* Si₀.₅Ge₀.₅(100)-2×1 capped with one Cl per dimer atom, etch step Cl2(g) → 2 Cl (together on the site's own Si), with the surface's Ge-Si (the named bond) and Si-Cl parted, and Ge-Cl formed (the first reaction of Cl2 near the Si-Ge back bond of (*Ge)(*Si)SiCl2; once the site has reacted with 1 Cl2), 1.22 nm² cell: rev-vdW-DF2//r²SCAN+rVV10 (remark: r2SCAN+rVV10 missed its lab check on barriers; a higher saddle may lie on the way; another bond may react more easily; includes the strain of a crowded layer; one random arrangement of the alloy) reaction barrier with respect to the adsorbed reactant 0.65 eV, transition-state energy relative to the separated reactants 0.45 eV, reverse reaction barrier 2.35 eV, overall energy barrier (largest energy rise from any state to any later state) 0.65 eV
* OH-terminated amorphous InGaZnO₄ (6.9 OH nm⁻²), N atom (bonded to 2 C and Ga, and to Ga of the surface) of intact adsorbed Ga(NMe2)3, coverage 0.86 per nm²: PBEsol ΔSCF on r²SCAN+rVV10 geometries (remark: its lab check passed, but had no case like this; one small patch, and a learned potential made the glass; the surface is metastable, as it has a lower form; a bond of the surface opens) N 1s BE (vs. E_vac of the adsorbate-free surface, one-point calibration to experiment) 404.23 eV
* Al(CH₃CH(CH₂)CH₃)Cl* → AlCl* + CH₃CH(CH₂)CH₃* on the Al-terminated D0_23-ZrAl₃(110) surface: rev-vdW-DF2 (remark: this method puts whole depositions too far uphill) reaction energy with each species adsorbed separately 0.42 eV
* amorphous In-Ga-Zn oxide (In:Ga:Zn = 2:3:1), Ga atom (bonded to 4 O; 3.39 Å from the defect) at an O vacancy holding one H (charge -1; as H on metal; the missing O was bonded to 2 In, 1 Ga and 1 Zn; nearest metals In at 1.7 Å, Zn at 2.2 Å, Ga at 2.3 Å, In at 3.1 Å and Ga at 3.4 Å): r²SCAN (remark: not checked against measurements; a learned potential made the glass; it may ionize in a larger cell; metals trap two of the electrons, and in HSE06 such forms are almost never as stable as charge +1; without the cell's charged background, about 0.2 eV higher per unit of positive charge; with the core hole its sign may differ) initial-state Ga 1s core-level binding energy shift relative to the Ga average in the defect-free film 0.08 eV, Ga 1s binding energy shift in the initial-state approximation, relative to the same atom without the defect 0.06 eV